DFT results

Compound, Space group, Method, Remark, ΔE_mix vs. R-3m Pt3Al4 and R-3m Co3Al4 [meV atom⁻¹]
CoPt2Al4, #10, PET-OMat-S (machine-learned potential), doubtful, 4.033